First-principles data

Formula, Symmetry, System, Functional, Tensile surface stress averaged over directions [N/m]
tetragonal Cd4CsAs3(102), P4/mmm, Cd termination above Cd and As, r²SCAN+rVV10, 0.2